Computed values

Q: What does PBE0-D3(BJ)/SMD//B3LYP-D4 give for the aqueous cleavage of the Si-N bond of Si(NH2)2F-NHSiH3 (a cluster model of silicon nitride) by acetic acid (with 3 extra explicit water molecules and 1 M etchant, via an associative route) (remark: this method missed its lab check; the change with temperature is unreliable; probably overstates the barrier, as another protonated group would leave first; ωB97M-V's Si-N barriers are far below those from measured etch rates)?
A: The log10 of the pseudo-first-order Eyring rate constant per bond in s⁻¹ at 80 °C and 1 mol/L etchant is 5.6.

Task: estimate the r2SCAN-D4/SMD//B3LYP-D4 result for the cleavage of the Zr-O bond in Zr(OH)3-OSi(OH)3 (a model cluster for Zr silicate) by aqueous H3PO4 (extra explicit waters: 3, etchant: 1 M, path: new group binds to the metal first) (remark: this method missed its lab check; the change with temperature is unreliable; the metal has fewer neighbors than in many solids, so may react far more easily than its film; the metal may hold too few waters; ωB97M-V's barriers on metals are below measured ones; forms with a further bridge, which can be much lower, were left out).
Answer: log10 of the pseudo-first-order Eyring rate constant per bond in s⁻¹ at 80 °C and 1 mol/L etchant 5.7 and log10 of the pseudo-first-order Eyring rate constant per bond in s⁻¹ at 160 °C and 1 mol/L etchant 6.9

Task: estimate the r2SCAN-D4/SMD//B3LYP-D4 result for the aqueous cleavage of the Ti-N bond of Ti(NH2)3-NHTi(NH2)3 (a cluster model of a nitrogen-rich nitride of Ti) by HO2⁻ (keeping its O-O bond) (3 more waters included explicitly, 1 mol dm⁻³ etchant, proceeds directly with no adduct) (remark: this method missed its lab check; the change with temperature is unreliable; the metal has fewer neighbors than in many solids, so may react far more easily than its film; the metal may hold too few waters; ωB97M-V's barriers on metals are below measured ones; forms with a further bridge, which can be much lower, were left out).
Answer: log10 of the pseudo-first-order Eyring rate constant per bond in s⁻¹ at 80 °C and 1 mol/L etchant 9.9

Q: What does ωB97M-V/C-PCM//B3LYP-D4 give for aqueous-phase acidic hydrolysis of the silicon–nitrogen bond by H3O⁺ in silicon nitride modeled as the Si(NH2)2(OH)-NHSiH3 cluster (no further explicit waters, etchant at 1 mol/L, associative path) (remark: this method missed its lab check; the change with temperature is unreliable; probably overstates the barrier, as another protonated group would leave first; with so few waters the separated reactants lie too high, so the etchant seems too reactive; ωB97M-V's Si-N barriers are far below those from measured etch rates)?
A: The log10 of the pseudo-first-order Eyring rate constant per bond in s⁻¹ at 80 °C and 1 mol/L etchant is -4.9 and the log10 of the pseudo-first-order Eyring rate constant per bond in s⁻¹ at 160 °C and 1 mol/L etchant is -1.7.

Q: What does LC-ωPBE-D3(BJ)/SMD//B3LYP-D4 give for the aqueous In(OH)2(H2O)-OIn(OH)2(H2O) + Cl⁻ reaction (In–O cleavage, In2O3 cluster model) (extra explicit waters: 3, etchant: 1 M, path: new group binds to the metal first) (remark: this method missed its lab check; the change with temperature is unreliable; the metal has fewer neighbors than in many solids, so may react far more easily than its film; the metal may hold too few waters; ωB97M-V's barriers on metals are below measured ones; forms with a further bridge, which can be much lower, were left out)?
A: The log10 of the pseudo-first-order Eyring rate constant per bond in s⁻¹ at 80 °C and 1 mol/L etchant is 6.8.

Q: What does ωB97M-V/C-PCM//B3LYP-D4 give for the cleavage of the Si–O bond by HF in water for the Si(OSiH3)F2-OSiH3 cluster model of SiO2 (with 3 extra explicit water molecules and 1 M etchant, via an associative route) (remark: this method missed its lab check; the change with temperature is unreliable)?
A: The log10 of the pseudo-first-order Eyring rate constant per bond in s⁻¹ at 80 °C and 1 mol/L etchant is 4.0.

Task: estimate the DLPNO-CCSD(T)/CBS//B3LYP-D4 plus ωB97M-V/SMD solvation result for acid-mediated hydrolysis of the silicon–bromine bond by aqueous H3O⁺ on a halogen-etched silicon surface modeled as a SiH2(SiH3)–Br cluster (with 3 extra explicit water molecules and 1 M etchant, via an associative route) (remark: this method missed its lab check; the change with temperature is unreliable; rough, as its top isn't a saddle; probably too high, as the hydronium must stay beside the bond).
Answer: log10 of the pseudo-first-order Eyring rate constant per bond in s⁻¹ at 80 °C and 1 mol/L etchant 1.3 and log10 of the pseudo-first-order Eyring rate constant per bond in s⁻¹ at 160 °C and 1 mol/L etchant 1.6

Task: estimate the PBE0-D3(BJ)/SMD//B3LYP-D4 result for the reaction in water in which H2SO5 oxidizes the Si–H bond of SiH(SiH3)2–H (a molecular model of silicon) (concerted oxidation pathway, 3 extra explicit waters, 1 mol L⁻¹ pre-associated etchant) (remark: this method missed its lab check; the change with temperature is unreliable; B3LYP-D4 and ωB97M-V disagree, so the saddle may be misplaced).
Answer: log10(k_Eyring/s⁻¹) per bond at 80 °C with 1 mol/L pre-associated etchant -5.3 and log10(k_Eyring/s⁻¹) per bond at 130 °C with 1 mol/L pre-associated etchant -4.0

Task: estimate the ωB97M-V/C-PCM//B3LYP-D4 result for the aqueous cleavage of the Sn-O bond of Sn(OH)3-OGa(OH)2(H2O) (a cluster model of an oxide of In, Ga, Zn or Sn, such as IGZO or ITO) by OH⁻ (3 more waters included explicitly, 1 mol dm⁻³ etchant, proceeds by hydrolysis) (remark: this method missed its lab check; the change with temperature is unreliable; the metal has fewer neighbors than in many solids, so may react far more easily than its film; the metal may hold too few waters; ωB97M-V's barriers on metals are below measured ones; forms with a further bridge, which can be much lower, were left out).
Answer: log10 of the pseudo-first-order Eyring rate constant per bond in s⁻¹ at 80 °C and 1 mol/L etchant 5.8

Task: estimate the r2SCAN-D4/SMD//B3LYP-D4 result for the SiON wet-etch step in which F⁻ cleaves the Si-O bond of the model cluster Si(NH2)2(OH)-OSiH3 in water (with 3 extra explicit water molecules and 1 M etchant, via an associative route) (remark: this method missed its lab check; the change with temperature is unreliable).
Answer: log10 of the pseudo-first-order Eyring rate constant per bond in s⁻¹ at 80 °C and 1 mol/L etchant 2.8

Task: estimate the LC-ωPBE-D3(BJ)/SMD//B3LYP-D4 result for the cleavage of the Si–O bond in Si(CH3)3-OSi(OH)3 (a model cluster for a silylated oxide or low-k dielectric) by aqueous H2F3⁻ (3 more waters included explicitly, 1 mol dm⁻³ etchant, proceeds directly with no adduct) (remark: this method missed its lab check; the change with temperature is unreliable).
Answer: log10 of the pseudo-first-order Eyring rate constant per bond in s⁻¹ at 80 °C and 1 mol/L etchant -1.7

Q: What does r2SCAN-D4/SMD//B3LYP-D4 give for the aqueous cleavage of the Si-O bond of SiF3-OSO2OH (a cluster model of SiO2 in sulfuric acid) by F⁻ (with 3 extra explicit water molecules and 1 M etchant, via an associative route) (remark: this method missed its lab check; the change with temperature is unreliable)?
A: The log10 of the pseudo-first-order Eyring rate constant per bond in s⁻¹ at 80 °C and 1 mol/L etchant is 9.8.

Q: What does LC-ωPBE-D3(BJ)/SMD//B3LYP-D4 give for the aqueous cleavage of the Si-Si bond of Si(OH)3-SiH3 (a cluster model of silicon) by water (helped by H3PO4) (3 further explicit waters, etchant at 1 mol/L, associative path) (remark: this method missed its lab check; the change with temperature is unreliable)?
A: The log10 of the pseudo-first-order Eyring rate constant per bond in s⁻¹ at 80 °C and 1 mol/L etchant is -5.6 and the log10 of the pseudo-first-order Eyring rate constant per bond in s⁻¹ at 160 °C and 1 mol/L etchant is -4.0.

Q: What does ωB97M-V/C-PCM//B3LYP-D4 give for the aqueous cleavage of the Si-Si bond of Si(SiH3)(SnH3)(OH)-SiH3 (a cluster model of SiGeSn) by F⁻ (3 further explicit waters, etchant at 1 mol/L, associative path) (remark: this method missed its lab check; the change with temperature is unreliable)?
A: The log10 of the pseudo-first-order Eyring rate constant per bond in s⁻¹ at 80 °C and 1 mol/L etchant is 2.1.

Task: estimate the r2SCAN-D4/SMD//B3LYP-D4 result for the cleavage of the Mo–O bond by HBr in water for the MoO2(OH)-OMoO2OH cluster model of MoO3 (3 extra explicit H2O, [preassociated etchant] = 1 M, via initial coordination of the entering group to the metal) (remark: this method missed its lab check; the change with temperature is unreliable; the vibrations don't confirm a saddle; the metal has fewer neighbors than in many solids, so may react far more easily than its film; the metal may hold too few waters; ωB97M-V's barriers on metals are below measured ones; forms with a further bridge, which can be much lower, were left out).
Answer: log10(k_Eyring/s⁻¹) per bond at 80 °C with 1 mol/L pre-associated etchant 6.3

Task: estimate the r2SCAN-D4/SMD//B3LYP-D4 result for the aqueous cleavage of the Si-O bond of Si(C2H5)(OH)2-OSiH3 (a cluster model of a low-k film or a silane's monolayer) by water (helped by H3PO4) (with 3 extra explicit water molecules and 1 M etchant, via an associative route) (remark: this method missed its lab check; the change with temperature is unreliable).
Answer: log10 of the pseudo-first-order Eyring rate constant per bond in s⁻¹ at 80 °C and 1 mol/L etchant -2.0 and log10 of the pseudo-first-order Eyring rate constant per bond in s⁻¹ at 160 °C and 1 mol/L etchant -1.4

Task: estimate the DLPNO-CCSD(T)/CBS//B3LYP-D4 plus ωB97M-V/SMD solvation result for the aqueous cleavage of the Si-O bond of SiH(SiH3)2-OH (a cluster model of silicon) by HF with H3O⁺ (reactants plus 3 explicit H2O, preformed etchant complex conc. 1 M, associative mechanism) (remark: this method missed its lab check; the change with temperature is unreliable).
Answer: log10(k_Eyring/s⁻¹) per bond at 80 °C with 1 mol/L pre-associated etchant 3.5

Task: estimate the LC-ωPBE-D3(BJ)/SMD//B3LYP-D4 result for the cleavage of the Si–O bond by aqueous H2F3⁻ in the Si(OH)2F-OSiH3 cluster model of SiO2 (with 3 extra explicit water molecules and 1 M etchant, via an associative route) (remark: this method missed its lab check; the change with temperature is unreliable).
Answer: log10 of the pseudo-first-order Eyring rate constant per bond in s⁻¹ at 80 °C and 1 mol/L etchant 5.0

Q: What does PBE0-D3(BJ)/SMD//B3LYP-D4 give for the aqueous cleavage of the Si-N bond of Si(NH2)3-NHSiH3 (a cluster model of silicon nitride) by NH2OH (by its O) (3 further explicit waters, etchant at 1 mol/L, associative path) (remark: this method missed its lab check; the change with temperature is unreliable; ωB97M-V's Si-N barriers are far below those from measured etch rates)?
A: The log10 of the pseudo-first-order Eyring rate constant per bond in s⁻¹ at 80 °C and 1 mol/L etchant is 1.9.

Task: estimate the ωB97M-V/C-PCM//B3LYP-D4 result for the wet chemical oxidation of the Ge-Si bond in SiGe (cluster model Ge(GeH3)2(OH)-SiH3) by aqueous H2O2 (reactants plus 3 explicit H2O, etchant conc. 1 M, multistep oxidative route) (remark: this method missed its lab check; the change with temperature is unreliable; ωB97M-V's barriers for Ge and SiGe are far above those from measured etch rates).
Answer: log10 of the pseudo-first-order Eyring rate constant per bond in s⁻¹ at 80 °C and 1 mol/L etchant -2.4

Task: estimate the r2SCAN-D4/SMD//B3LYP-D4 result for the aqueous cleavage of the Ge-Ge bond of GeH(GeH3)(SiH3)-GeH3 (a cluster model of SiGe) by water (3 further explicit waters, in pure water, direct path with no adduct) (remark: this method missed its lab check; the change with temperature is unreliable; a lower path may exist; ωB97M-V's barriers for Ge and SiGe are far above those from measured etch rates).
Answer: base-10 logarithm of the per-bond Eyring rate (s⁻¹) in neat water at 80 °C -14.7 and base-10 logarithm of the per-bond Eyring rate (s⁻¹) in neat water at 160 °C -10.7

Q: What does PBE0-D3(BJ)/SMD//B3LYP-D4 give for the aqueous cleavage of the Si-H bond of Si(OH)F2-H by OH⁻ (3 further explicit waters, etchant at 1 mol/L, associative path) (remark: this method missed its lab check; the change with temperature is unreliable)?
A: The log10 of the pseudo-first-order Eyring rate constant per bond in s⁻¹ at 80 °C and 1 mol/L etchant is 3.6.

Task: estimate the ωB97M-V/C-PCM//B3LYP-D4 result for the aqueous Ga(OH)2(H2O)-NHGa(OH)2(H2O) + F⁻ reaction (Ga–N cleavage, GaN cluster model) (extra explicit waters: 3, etchant: 1 M, path: new group binds to the metal first) (remark: this method missed its lab check; the change with temperature is unreliable; the metal has fewer neighbors than in many solids, so may react far more easily than its film; the metal may hold too few waters; ωB97M-V's barriers on metals are below measured ones; forms with a further bridge, which can be much lower, were left out).
Answer: log10 of the pseudo-first-order Eyring rate constant per bond in s⁻¹ at 80 °C and 1 mol/L etchant 6.7

Q: What does LC-ωPBE-D3(BJ)/SMD//B3LYP-D4 give for the aqueous oxidation of the Si-Si bond of SiH2(OH)-SiH2BH3⁻ (a cluster model of boron-doped silicon) by HO2⁻ (reactants plus 3 explicit H2O, etchant conc. 1 M, multistep oxidative route) (remark: this method missed its lab check; the change with temperature is unreliable; continuum solvation is poor at so high a charge)?
A: The log10 of the pseudo-first-order Eyring rate constant per bond in s⁻¹ at 80 °C and 1 mol/L etchant is -0.3.

Q: What does ωB97M-V/C-PCM//B3LYP-D4 give for aqueous Si–Si hydrolysis of the silicon model cluster SiH2F–SiH3 (associative reaction in pure water with 3 more waters included explicitly) (remark: this method missed its lab check; the change with temperature is unreliable; the vibrations don't confirm a saddle)?
A: The base-10 logarithm of the per-bond Eyring rate (s⁻¹) in neat water at 80 °C is -3.6 and the base-10 logarithm of the per-bond Eyring rate (s⁻¹) in neat water at 160 °C is -2.0.

Task: estimate the ωB97M-V/C-PCM//B3LYP-D4 result for the aqueous cleavage of the Ga-O bond of Ga(OH)2(H2O)-OZn(OH)(H2O)2 (a cluster model of an oxide of In, Ga, Zn or Sn, such as IGZO or ITO) by OH⁻ (3 more waters included explicitly, 1 mol dm⁻³ etchant, proceeds by hydrolysis) (remark: this method missed its lab check; the change with temperature is unreliable; the metal has fewer neighbors than in many solids, so may react far more easily than its film; the metal may hold too few waters; ωB97M-V's barriers on metals are below measured ones; forms with a further bridge, which can be much lower, were left out).
Answer: log10 of the pseudo-first-order Eyring rate constant per bond in s⁻¹ at 80 °C and 1 mol/L etchant 6.9

Task: estimate the LC-ωPBE-D3(BJ)/SMD//B3LYP-D4 result for the aqueous Si(OH)3-OSi(OH)3 + F⁻ reaction (Si–O cleavage, SiO2 cluster model) (no further explicit waters, etchant at 1 mol/L, associative path) (remark: this method missed its lab check; the change with temperature is unreliable; with so few waters the separated reactants lie too high, so the etchant seems too reactive).
Answer: log10 of the pseudo-first-order Eyring rate constant per bond in s⁻¹ at 80 °C and 1 mol/L etchant 5.6

Task: estimate the PBE0-D3(BJ)/SMD//B3LYP-D4 result for the breaking of the Si–O bond by aqueous HF in a Si(NH2)3-OSiH3 cluster representing silicon oxynitride (with 3 extra explicit water molecules and 1 M etchant, via an associative route) (remark: this method missed its lab check; the change with temperature is unreliable; probably overstates the barrier, as another protonated group would leave first).
Answer: log10 of the pseudo-first-order Eyring rate constant per bond in s⁻¹ at 80 °C and 1 mol/L etchant 1.7

Task: estimate the LC-ωPBE-D3(BJ)/SMD//B3LYP-D4 result for the aqueous cleavage of the Sn-O bond of Sn(OH)2F-OSn(OH)3 (a cluster model of SnO2) by HF with H3O⁺ (3 further explicit waters, etchant at 1 mol/L, its parts already together, a path on which the metal first binds the new group) (remark: this method missed its lab check; the change with temperature is unreliable; the metal has fewer neighbors than in many solids, so may react far more easily than its film; the metal may hold too few waters; ωB97M-V's barriers on metals are below measured ones; forms with a further bridge, which can be much lower, were left out).
Answer: log10(k_Eyring/s⁻¹) per bond at 80 °C with 1 mol/L pre-associated etchant 3.1

Task: estimate the DLPNO-CCSD(T)/CBS//B3LYP-D4 plus ωB97M-V/SMD solvation result for Si–N bond cleavage by HF together with H3O⁺ in the silicon nitride cluster model SiH(OH)2-NHSiH3 in aqueous solution (reactants plus 3 explicit H2O, preformed etchant complex conc. 1 M, associative mechanism) (remark: this method missed its lab check; the change with temperature is unreliable; ωB97M-V's Si-N barriers are far below those from measured etch rates).
Answer: log10(k_Eyring/s⁻¹) per bond at 80 °C with 1 mol/L pre-associated etchant 7.2

Task: estimate the ωB97M-V/C-PCM//B3LYP-D4 result for the aqueous TiF3-OTi(OH)3 + F⁻ reaction (Ti–O cleavage, TiO2 cluster model) (extra explicit waters: 3, etchant: 1 M, path: new group binds to the metal first) (remark: this method missed its lab check; the change with temperature is unreliable; the metal has fewer neighbors than in many solids, so may react far more easily than its film; the metal may hold too few waters; ωB97M-V's barriers on metals are below measured ones; forms with a further bridge, which can be much lower, were left out).
Answer: log10 of the pseudo-first-order Eyring rate constant per bond in s⁻¹ at 80 °C and 1 mol/L etchant 4.3

Task: estimate the PBE0-D3(BJ)/SMD//B3LYP-D4 result for the aqueous cleavage of the Ti-O bond of Ti(OH)3-OTi(OH)3 (a cluster model of TiO2) by H2SO4 (3 further explicit waters, etchant at 1 mol/L, its parts already together, a path on which the metal first binds the new group) (remark: this method missed its lab check; the change with temperature is unreliable; a lower path may exist; the metal has fewer neighbors than in many solids, so may react far more easily than its film; the metal may hold too few waters; ωB97M-V's barriers on metals are below measured ones; forms with a further bridge, which can be much lower, were left out).
Answer: log10(k_Eyring/s⁻¹) per bond at 80 °C with 1 mol/L pre-associated etchant 7.0 and log10(k_Eyring/s⁻¹) per bond at 160 °C with 1 mol/L pre-associated etchant 6.9